Relaxed structures from a DFT study of O on C's site at the intrinsic stacking fault on (111) in C (Fd-3m)

They can include metastable forms, forms that only their symmetry keeps from distorting, and reference structures, such as a clean host or a free molecule. Many lattices were held, and may come from another functional. Learned potentials proposed many of the starting structures, and made any amorphous part.

A periodic cell with the fault and a point defect at one site (263 C and 1 O atoms), relaxed in r2SCAN:
264
Lattice="7.5537 -4.3611 0 0 8.7223 0 0 0 22.6721" pbc="T T T"
C 1.027 2.314 1.416
C 6.26 -2.182 1.512
C 2.55 -0.111 1.489
C 0.003 0.016 1.512
C 5.04 -0.003 1.513
C 7.538 0.031 1.512
C 3.889 2.208 1.49
C 6.312 2.192 1.514
C 2.506 4.35 1.511
C 5.035 4.362 1.512
C 1.258 6.542 1.512
C 3.775 6.521 1.514
C 7.532 -2.883 2.01
C 3.791 -0.755 2.028
C 1.267 -0.716 2.029
C 6.288 -0.723 2.027
C 5.067 1.456 2.028
C 7.552 1.471 2.026
C 1.227 3.641 2.01
C 3.772 3.622 2.029
C 6.3 3.642 2.027
C 2.514 5.807 2.027
C 5.02 5.808 2.026
O 2.691 1.354 2.084
C 1.268 -0.725 3.57
C 3.785 -0.737 3.577
C 6.297 -0.728 3.571
C 0.006 1.458 3.559
C 5.048 1.452 3.577
C 1.259 3.627 3.559
C 3.78 3.625 3.57
C 6.301 3.636 3.57
C 0.006 5.816 3.57
C 2.52 5.809 3.57
C 5.037 5.809 3.57
C 2.552 1.434 3.709
C 6.302 -3.635 4.082
C 5.042 -1.46 4.088
C 1.27 0.727 4.081
C 3.798 0.714 4.115
C 6.303 0.725 4.088
C 0.004 2.905 4.082
C 2.524 2.898 4.081
C 5.043 2.905 4.087
C 1.263 5.082 4.082
C 3.779 5.082 4.085
C 0.007 7.27 4.085
C 2.524 7.263 4.087
C 6.3 -3.636 5.627
C 5.043 -1.459 5.631
C 1.262 0.724 5.634
C 3.796 0.716 5.65
C 6.303 0.724 5.631
C 0.004 2.905 5.626
C 2.522 2.906 5.634
C 5.042 2.905 5.629
C 1.264 5.085 5.627
C 3.781 5.084 5.628
C 0.006 7.267 5.628
C 2.523 7.264 5.629
C 6.301 -2.184 6.143
C 2.525 -0.005 6.147
C 1.262 2.179 6.143
C 3.785 2.177 6.147
C 6.301 2.178 6.143
C 0.006 4.358 6.143
C 2.522 4.36 6.144
C 5.041 4.359 6.142
C 1.264 6.539 6.142
C 3.782 6.537 6.143
C 0.004 8.719 6.144
C 5.049 -0.007 6.154
C 3.781 -2.184 7.685
C 6.299 -2.183 7.685
C 0.004 -0.002 7.685
C 2.522 -0.003 7.687
C 5.044 -0.005 7.69
C 1.263 2.179 7.685
C 3.782 2.179 7.687
C 6.3 2.179 7.685
C 0.005 4.358 7.685
C 2.522 4.359 7.685
C 5.04 4.359 7.684
C 1.263 6.539 7.684
C 5.04 -2.91 8.199
C 1.262 -0.729 8.199
C 3.782 -0.73 8.2
C 6.3 -0.73 8.202
C 0.004 1.451 8.199
C 2.522 1.452 8.199
C 5.041 1.451 8.2
C 1.263 3.632 8.199
C 3.781 3.633 8.199
C 6.298 3.632 8.199
C 0.004 5.813 8.199
C 2.521 5.813 8.199
C 5.038 -2.909 9.738
C 1.261 -0.729 9.739
C 3.779 -0.729 9.739
C 6.298 -0.729 9.74
C 0.002 1.452 9.739
C 2.52 1.452 9.738
C 5.038 1.452 9.739
C 1.261 3.633 9.739
C 3.779 3.633 9.739
C 6.297 3.633 9.738
C 0.002 5.813 9.738
C 2.52 5.814 9.738
C 6.297 -3.636 10.256
C 2.519 -1.455 10.257
C 5.038 -1.455 10.257
C 1.26 0.725 10.256
C 3.779 0.726 10.256
C 6.297 0.725 10.257
C 0.002 2.906 10.257
C 2.52 2.906 10.256
C 5.037 2.906 10.257
C 1.261 5.087 10.256
C 3.779 5.087 10.256
C 0.001 7.267 10.256
C 6.294 -3.635 11.819
C 2.517 -1.454 11.819
C 5.035 -1.454 11.82
C 1.259 0.726 11.819
C 3.776 0.727 11.819
C 6.294 0.727 11.82
C 0 2.907 11.82
C 2.518 2.907 11.819
C 5.035 2.907 11.819
C 1.259 5.088 11.819
C 3.776 5.088 11.819
C -0.001 7.268 11.819
C 5.035 -2.908 12.341
C 7.553 -2.908 12.341
C 1.258 -0.727 12.341
C 3.776 -0.727 12.341
C 6.294 -0.727 12.341
C 2.517 1.454 12.341
C 5.035 1.454 12.341
C 7.553 1.454 12.341
C 1.258 3.634 12.341
C 3.776 3.634 12.341
C 6.294 3.634 12.341
C 2.517 5.815 12.341
C 7.551 -2.907 13.904
C 1.256 -0.726 13.904
C 3.774 -0.726 13.904
C 6.292 -0.726 13.904
C 2.515 1.455 13.903
C 5.033 1.455 13.904
C 7.551 1.455 13.904
C 1.256 3.635 13.904
C 3.774 3.635 13.904
C 6.292 3.635 13.904
C 2.515 5.816 13.904
C 5.033 5.816 13.904
C 5.032 -1.453 14.421
C 7.55 -1.452 14.422
C 1.255 0.728 14.421
C 3.773 0.728 14.421
C 6.291 0.728 14.421
C 2.514 2.909 14.422
C 5.032 2.909 14.422
C 7.55 2.909 14.422
C 1.255 5.089 14.422
C 3.773 5.089 14.422
C 6.291 5.089 14.422
C 2.514 7.27 14.422
C 2.513 -1.451 15.961
C 5.03 -1.451 15.961
C 7.548 -1.452 15.961
C 1.254 0.729 15.961
C 3.771 0.729 15.96
C 6.289 0.729 15.96
C 2.513 2.91 15.961
C 5.03 2.91 15.961
C 7.548 2.91 15.961
C 1.254 5.09 15.961
C 3.772 5.09 15.961
C 6.289 5.09 15.961
C 3.771 -2.178 16.475
C 6.289 -2.178 16.474
C 2.512 0.003 16.475
C 5.029 0.003 16.473
C 7.548 0.003 16.474
C 1.253 2.183 16.475
C 3.771 2.183 16.475
C 6.289 2.183 16.475
C 2.512 4.364 16.475
C 5.03 4.363 16.475
C 7.548 4.363 16.475
C 1.253 6.544 16.475
C 7.547 -4.358 18.016
C 3.769 -2.177 18.016
C 6.287 -2.177 18.015
C 2.51 0.004 18.016
C 5.027 0.005 18.013
C 7.546 0.004 18.015
C 1.252 2.184 18.016
C 3.769 2.184 18.016
C 6.287 2.184 18.016
C 2.511 4.365 18.016
C 5.028 4.364 18.016
C 1.252 6.545 18.016
C 7.546 -2.904 18.529
C 1.252 -0.723 18.53
C 3.768 -0.722 18.529
C 6.283 -0.721 18.524
C 2.51 1.457 18.531
C 5.027 1.458 18.529
C 7.546 1.458 18.529
C 1.252 3.638 18.529
C 3.769 3.638 18.53
C 6.287 3.638 18.529
C 2.511 5.818 18.529
C 5.028 5.818 18.529
C 7.544 -2.901 20.07
C 1.251 -0.721 20.072
C 3.768 -0.722 20.071
C 6.281 -0.719 20.061
C 2.509 1.458 20.074
C 5.027 1.459 20.071
C 7.546 1.459 20.071
C 1.248 3.639 20.07
C 3.767 3.638 20.072
C 6.287 3.639 20.071
C 2.51 5.818 20.071
C 5.027 5.819 20.071
C 6.286 -3.63 20.585
C 2.51 -1.45 20.584
C 5.025 -1.449 20.582
C 7.533 -1.442 20.569
C 1.251 0.733 20.59
C 3.768 0.732 20.588
C 6.285 0.734 20.582
C 2.508 2.911 20.59
C 5.028 2.912 20.584
C 7.547 2.913 20.585
C 1.251 5.093 20.584
C 3.768 5.091 20.585
C 6.287 -3.63 22.126
C 5.025 -1.452 22.124
C 7.529 -1.439 22.096
C 1.25 0.74 22.136
C 3.772 0.729 22.133
C 6.288 0.735 22.124
C 2.502 2.909 22.136
C 5.032 2.914 22.125
C 7.548 2.914 22.127
C 1.251 5.092 22.126
C 3.768 5.089 22.127
C 2.51 7.269 22.125
C 7.549 -4.354 22.643
C 6.279 -2.176 22.635
C 2.516 0.007 22.649
C 5.033 0.002 22.642
C 7.542 0.011 22.635
C 1.221 2.202 22.638
C 3.77 2.179 22.649
C 6.292 2.187 22.64
C 2.509 4.361 22.643
C 5.029 4.364 22.641
C 1.253 6.546 22.641
C 3.77 6.54 22.64

A periodic cell with the fault and a point defect at one site (263 C and 1 O atoms), relaxed in r2SCAN:
264
Lattice="7.5537 -4.3611 0 0 8.7223 0 0 0 22.6721" pbc="T T T"
C 2.518 0.031 0.007
C 1.052 2.309 1.423
C 3.985 2.309 1.422
C 6.269 -2.17 1.513
C 0.005 0.009 1.515
C 5.031 0.009 1.515
C 7.54 0.027 1.51
C 6.321 2.191 1.513
C 2.518 4.358 1.509
C 5.05 4.388 1.51
C 1.257 6.53 1.517
C 3.78 6.53 1.518
C 2.518 -0.096 1.562
C 5.034 -2.901 2.027
C 7.538 -2.889 2.017
C 3.787 -0.754 2.042
C 6.288 -0.718 2.028
C 5.052 1.472 2.017
C 1.243 3.64 2.012
C 3.794 3.64 2.012
C 6.303 3.643 2.028
C 0.003 5.821 2.027
C 2.518 5.805 2.028
C 1.25 7.968 2.042
O 2.518 1.233 2.193
C 3.785 -0.752 3.585
C 6.294 -0.736 3.571
C 0.002 1.447 3.569
C 5.035 1.447 3.569
C 1.258 3.612 3.556
C 3.779 3.612 3.556
C 6.297 3.625 3.571
C -0.001 5.802 3.571
C 2.518 5.798 3.571
C 5.037 5.802 3.571
C 1.252 7.97 3.585
C 2.518 1.369 3.656
C 5.04 -1.472 4.092
C 1.247 0.695 4.111
C 3.79 0.695 4.111
C 6.293 0.715 4.085
C 0.001 2.895 4.083
C 2.518 2.872 4.055
C 5.036 2.895 4.083
C 7.55 2.889 4.092
C 1.261 5.068 4.082
C 3.776 5.068 4.082
C 6.297 5.077 4.085
C 2.518 7.247 4.094
C 5.039 -1.471 5.633
C 1.25 0.705 5.644
C 3.787 0.705 5.644
C 6.296 0.713 5.63
C 0.001 2.894 5.627
C 2.518 2.883 5.618
C 5.036 2.894 5.627
C 7.552 2.891 5.633
C 1.26 5.07 5.625
C 3.777 5.07 5.625
C 6.295 5.074 5.63
C 2.519 7.25 5.633
C 6.297 -2.195 6.144
C 1.258 2.164 6.142
C 3.779 2.164 6.142
C 6.294 2.166 6.144
C 0.001 4.347 6.142
C 2.518 4.342 6.135
C 5.036 4.347 6.142
C 1.259 6.525 6.144
C 3.778 6.525 6.144
C 2.518 -0.019 6.151
C 5.042 -0.018 6.152
C 7.549 4.343 6.151
C 6.296 -2.193 7.686
C 2.519 -0.014 7.688
C 5.039 -0.014 7.689
C 1.26 2.168 7.684
C 3.777 2.168 7.684
C 6.294 2.168 7.686
C 0.001 4.348 7.684
C 2.519 4.346 7.681
C 5.036 4.349 7.684
C 7.552 4.347 7.689
C 1.259 6.527 7.685
C 3.778 6.527 7.685
C 3.778 -0.74 8.201
C 6.297 -0.739 8.201
C 0 1.442 8.2
C 2.519 1.442 8.199
C 5.037 1.441 8.2
C 1.26 3.622 8.198
C 3.777 3.622 8.198
C 6.294 3.622 8.201
C 0 5.803 8.199
C 2.519 5.801 8.197
C 5.037 5.803 8.199
C 1.259 7.982 8.201
C 3.778 -0.737 9.74
C 6.296 -0.736 9.74
C 0.001 1.445 9.739
C 2.518 1.445 9.739
C 5.036 1.445 9.739
C 1.26 3.625 9.738
C 3.777 3.625 9.738
C 6.294 3.625 9.74
C 0 5.805 9.739
C 2.518 5.805 9.738
C 5.036 5.805 9.739
C 1.259 7.986 9.74
C 5.037 -1.462 10.257
C 1.259 0.718 10.257
C 3.777 0.718 10.257
C 6.295 0.718 10.257
C 0.001 2.899 10.257
C 2.518 2.899 10.257
C 5.036 2.899 10.257
C 1.259 5.079 10.257
C 3.777 5.08 10.257
C 6.295 5.08 10.257
C 0 7.26 10.257
C 2.518 7.26 10.257
C 5.036 -1.459 11.82
C 1.259 0.722 11.82
C 3.777 0.722 11.82
C 6.295 0.722 11.82
C 0.001 2.903 11.82
C 2.518 2.903 11.82
C 5.036 2.903 11.82
C 1.259 5.083 11.82
C 3.777 5.083 11.82
C 6.295 5.083 11.82
C 0 7.264 11.82
C 2.518 7.263 11.82
C 3.777 -0.731 12.342
C 6.295 -0.731 12.342
C 0 1.45 12.342
C 2.518 1.45 12.342
C 5.036 1.45 12.342
C 1.259 3.631 12.342
C 3.777 3.631 12.342
C 6.295 3.631 12.342
C 0 5.811 12.342
C 2.518 5.811 12.342
C 5.036 5.811 12.342
C 1.259 7.992 12.342
C 5.036 -2.907 13.905
C 1.259 -0.727 13.905
C 3.777 -0.727 13.905
C 6.295 -0.727 13.905
C 0 1.454 13.905
C 2.518 1.454 13.905
C 5.036 1.454 13.905
C 1.259 3.634 13.905
C 3.777 3.634 13.905
C 6.295 3.634 13.905
C 0 5.815 13.905
C 2.518 5.815 13.905
C 6.295 -3.633 14.423
C 2.518 -1.453 14.423
C 5.036 -1.453 14.423
C 1.259 0.728 14.422
C 3.777 0.728 14.422
C 6.295 0.728 14.423
C 0 2.909 14.423
C 2.518 2.909 14.423
C 5.036 2.908 14.423
C 1.259 5.089 14.423
C 3.777 5.089 14.423
C 0 7.27 14.423
C 6.295 -3.63 15.962
C 2.518 -1.449 15.963
C 5.035 -1.449 15.962
C 1.259 0.732 15.962
C 3.776 0.732 15.962
C 6.294 0.731 15.962
C 0 2.912 15.962
C 2.518 2.912 15.963
C 5.036 2.912 15.962
C 1.259 5.093 15.962
C 3.777 5.093 15.962
C 0 7.273 15.962
C 3.777 -2.175 16.477
C 6.295 -2.175 16.476
C 0.001 0.006 16.476
C 2.518 0.006 16.476
C 5.035 0.006 16.475
C 1.259 2.186 16.476
C 3.776 2.186 16.477
C 6.295 2.186 16.476
C 0 4.367 16.476
C 2.518 4.367 16.476
C 5.036 4.367 16.476
C 1.259 6.548 16.477
C 3.776 -2.171 18.019
C 6.294 -2.172 18.017
C 0.002 0.009 18.016
C 2.518 0.009 18.018
C 5.034 0.009 18.016
C 1.259 2.189 18.018
C 3.776 2.189 18.018
C 6.295 2.189 18.017
C -0.001 4.37 18.016
C 2.518 4.371 18.018
C 5.036 4.37 18.016
C 1.259 6.551 18.019
C 5.036 -2.898 18.531
C 1.26 -0.716 18.533
C 3.776 -0.716 18.533
C 6.292 -0.716 18.527
C 0.001 1.463 18.531
C 2.518 1.463 18.534
C 5.034 1.463 18.531
C 1.259 3.644 18.53
C 3.776 3.644 18.53
C 6.298 3.645 18.527
C 0 5.825 18.531
C 2.518 5.826 18.533
C 5.036 -2.895 20.072
C 1.26 -0.713 20.077
C 3.775 -0.713 20.077
C 6.29 -0.712 20.065
C 0 1.467 20.073
C 2.518 1.466 20.078
C 5.035 1.467 20.073
C 1.258 3.647 20.07
C 3.778 3.647 20.07
C 6.3 3.649 20.065
C 0 5.827 20.072
C 2.518 5.829 20.076
C 6.297 -3.621 20.584
C 2.518 -1.436 20.595
C 5.033 -1.441 20.586
C 7.546 -1.436 20.574
C 1.261 0.741 20.595
C 3.775 0.741 20.595
C 6.292 0.74 20.584
C 2.518 2.92 20.589
C 5.044 2.925 20.574
C 1.259 5.101 20.586
C 3.777 5.101 20.586
C 0.003 7.282 20.586
C 6.297 -3.619 22.126
C 2.518 -1.437 22.144
C 5.032 -1.441 22.127
C 7.539 -1.43 22.104
C 1.258 0.747 22.146
C 3.778 0.747 22.146
C 6.293 0.742 22.126
C 2.518 2.921 22.13
C 5.05 2.931 22.104
C 1.259 5.101 22.127
C 3.777 5.101 22.127
C 0.004 7.281 22.127
C 3.776 -2.171 22.646
C 6.288 -2.166 22.637
C 0.002 0.012 22.646
C 5.034 0.012 22.647
C 7.548 0.018 22.637
C 1.242 2.207 22.64
C 3.794 2.207 22.64
C 6.301 2.195 22.637
C 2.518 4.371 22.641
C 5.041 4.379 22.636
C 1.26 6.551 22.646

A periodic cell with the fault and a point defect at one site (263 C and 1 O atoms), relaxed in r2SCAN:
264
Lattice="7.5537 -4.3611 0 0 8.7223 0 0 0 22.6721" pbc="T T T"
C 3.989 2.303 1.428
C 3.765 -2.172 1.51
C 6.277 -2.173 1.511
C 2.455 -0.065 1.451
C 5.025 0.014 1.51
C 1.171 2.158 1.451
C 6.321 2.176 1.513
C 0.002 4.346 1.511
C 2.525 4.343 1.51
C 5.045 4.385 1.513
C 7.54 4.353 1.508
C 1.257 6.522 1.511
O 2.33 1.344 1.874
C 5.031 -2.889 2.028
C 7.524 -2.915 2.02
C 3.754 -0.696 2.026
C 6.288 -0.724 2.028
C 5.048 1.47 2.022
C 1.275 3.598 2.026
C 3.797 3.636 2.022
C 6.296 3.635 2.028
C 0.014 5.801 2.028
C 2.517 5.806 2.028
C 1.238 7.972 2.02
C 5.034 -2.902 3.573
C 1.261 -0.726 3.574
C 3.765 -0.713 3.573
C 6.293 -0.725 3.572
C 0.002 1.454 3.574
C 5.035 1.457 3.573
C 1.266 3.616 3.573
C 3.78 3.631 3.573
C 6.297 3.635 3.574
C 0.005 5.81 3.573
C 2.519 5.812 3.572
C 2.521 1.455 3.836
C 6.296 -3.633 4.087
C 2.516 -1.453 4.086
C 5.031 -1.447 4.085
C 1.262 0.728 4.115
C 3.774 0.735 4.111
C 6.294 0.728 4.087
C 0 2.904 4.086
C 2.524 2.901 4.111
C 5.038 2.908 4.089
C 1.263 5.08 4.085
C 3.778 5.086 4.087
C 0.003 7.268 4.088
C 6.294 -3.634 5.633
C 2.518 -1.455 5.632
C 5.036 -1.452 5.632
C 6.297 0.726 5.633
C 0 2.907 5.632
C 5.039 2.909 5.634
C 1.261 5.086 5.632
C 3.778 5.09 5.633
C 0 7.267 5.634
C 1.244 0.717 5.658
C 3.793 0.722 5.658
C 2.522 2.923 5.658
C 3.778 -2.18 6.145
C 6.295 -2.181 6.145
C 6.296 2.18 6.147
C 0.002 4.36 6.145
C 5.036 4.362 6.146
C 1.26 6.541 6.145
C 2.518 -0.004 6.155
C 5.044 -0.003 6.159
C 1.257 2.182 6.155
C 3.783 2.183 6.157
C 2.52 4.369 6.159
C 7.547 4.356 6.16
C 3.778 -2.18 7.689
C 6.295 -2.181 7.689
C 2.519 -0.003 7.693
C 5.041 -0.003 7.695
C 1.258 2.181 7.693
C 3.78 2.182 7.694
C 6.296 2.18 7.689
C 0.001 4.361 7.689
C 2.519 4.366 7.695
C 5.036 4.361 7.689
C 7.549 4.358 7.695
C 1.259 6.541 7.689
C 5.036 -2.907 8.202
C 7.553 -2.909 8.205
C 3.779 -0.728 8.205
C 6.298 -0.728 8.206
C 2.519 1.453 8.204
C 5.038 1.453 8.206
C 1.259 3.635 8.205
C 3.778 3.636 8.206
C 6.293 3.633 8.206
C 0.001 5.814 8.202
C 2.519 5.817 8.206
C 1.258 7.994 8.205
C 5.036 -2.908 9.742
C 3.778 -0.728 9.743
C 6.297 -0.728 9.743
C 0 1.453 9.743
C 2.519 1.453 9.742
C 5.037 1.453 9.743
C 1.259 3.634 9.743
C 3.778 3.635 9.743
C 6.294 3.633 9.744
C 0.001 5.814 9.742
C 2.519 5.816 9.743
C 1.259 7.994 9.743
C 2.519 -1.454 10.261
C 5.037 -1.455 10.26
C 1.259 0.726 10.259
C 3.778 0.726 10.26
C 6.296 0.726 10.26
C 0.001 2.907 10.261
C 2.518 2.907 10.26
C 5.036 2.907 10.261
C 1.259 5.088 10.26
C 3.777 5.088 10.26
C 6.295 5.087 10.26
C 0 7.268 10.26
C 6.295 -3.635 11.822
C 2.518 -1.454 11.822
C 5.036 -1.455 11.822
C 1.259 0.726 11.821
C 3.777 0.726 11.822
C 6.295 0.726 11.822
C 0 2.907 11.822
C 2.518 2.907 11.821
C 5.036 2.907 11.822
C 1.259 5.088 11.822
C 3.777 5.088 11.822
C 0 7.268 11.822
C 5.036 -2.908 12.343
C 1.259 -0.727 12.343
C 3.777 -0.728 12.343
C 6.295 -0.728 12.343
C 0 1.453 12.343
C 2.518 1.453 12.342
C 5.036 1.453 12.343
C 1.259 3.634 12.343
C 3.777 3.634 12.343
C 6.295 3.633 12.343
C 0 5.814 12.343
C 2.518 5.814 12.343
C 5.036 -2.908 13.904
C 1.259 -0.727 13.904
C 3.777 -0.728 13.904
C 6.295 -0.728 13.904
C 0 1.453 13.904
C 2.518 1.453 13.904
C 5.036 1.453 13.904
C 1.259 3.634 13.904
C 3.777 3.634 13.904
C 6.295 3.634 13.904
C 0 5.814 13.904
C 2.518 5.814 13.904
C 6.295 -3.635 14.421
C 2.518 -1.455 14.421
C 5.036 -1.454 14.422
C 1.259 0.726 14.421
C 3.777 0.726 14.421
C 6.295 0.726 14.422
C 0 2.907 14.422
C 2.518 2.907 14.421
C 5.036 2.907 14.422
C 1.259 5.087 14.421
C 3.777 5.087 14.421
C 0 7.268 14.421
C 6.294 -3.635 15.959
C 5.035 -1.454 15.959
C 1.259 0.726 15.959
C 3.777 0.726 15.959
C 6.294 0.726 15.959
C 0 2.907 15.96
C 2.518 2.907 15.959
C 5.036 2.907 15.96
C 1.259 5.087 15.959
C 3.776 5.087 15.959
C 0 7.268 15.959
C 2.518 7.268 15.959
C 6.294 -2.181 16.472
C 0 0 16.471
C 2.518 -0.001 16.473
C 5.035 -0.001 16.472
C 1.259 2.18 16.473
C 3.777 2.18 16.473
C 6.295 2.18 16.473
C 0 4.36 16.473
C 2.518 4.36 16.472
C 5.035 4.361 16.473
C 1.259 6.54 16.472
C 3.776 6.541 16.473
C 6.293 -2.181 18.012
C 0 0 18.009
C 2.517 -0.001 18.012
C 5.035 0 18.012
C 7.553 -0.001 18.013
C 1.258 2.18 18.012
C 3.776 2.18 18.013
C 6.295 2.18 18.012
C 2.517 4.36 18.012
C 5.036 4.361 18.012
C 1.258 6.54 18.012
C 3.776 6.541 18.013
C 7.552 -2.908 18.523
C 3.776 -0.727 18.526
C 6.293 -0.727 18.525
C 2.517 1.453 18.526
C 5.035 1.453 18.526
C 1.259 3.633 18.526
C 3.776 3.634 18.526
C 6.297 3.635 18.522
C -0.001 5.813 18.526
C 2.517 5.812 18.525
C 5.035 5.815 18.526
C 1.258 7.994 18.523
C 7.551 -2.907 20.062
C 3.775 -0.727 20.067
C 6.291 -0.726 20.064
C 2.517 1.453 20.067
C 5.037 1.454 20.066
C 1.258 3.633 20.067
C 3.778 3.634 20.066
C 6.298 3.636 20.059
C -0.001 5.813 20.067
C 2.517 5.811 20.064
C 5.034 5.815 20.067
C 1.257 7.992 20.062
C 6.294 -3.634 20.578
C 5.033 -1.453 20.581
C 7.548 -1.453 20.574
C 1.254 0.724 20.573
C 3.776 0.728 20.583
C 6.294 0.726 20.581
C 2.518 2.906 20.583
C 5.044 2.912 20.57
C 1.258 5.085 20.581
C 3.776 5.087 20.581
C 0 7.267 20.578
C 2.516 7.263 20.573
C 6.291 -3.632 22.12
C 5.031 -1.452 22.124
C 7.543 -1.452 22.109
C 1.248 0.72 22.108
C 3.776 0.728 22.127
C 6.294 0.725 22.124
C 2.519 2.905 22.127
C 5.05 2.915 22.1
C 1.258 5.082 22.124
C 3.775 5.087 22.124
C 0 7.264 22.12
C 2.514 7.258 22.109
C 6.287 -2.179 22.635
C 2.505 -0.016 22.613
C 5.031 0.002 22.64
C 7.552 -0.005 22.637
C 1.239 2.176 22.613
C 3.799 2.193 22.635
C 6.301 2.179 22.635
C 2.517 4.356 22.64
C 5.038 4.367 22.635
C 7.545 4.356 22.633
C 1.257 6.534 22.635
C 3.772 6.542 22.637
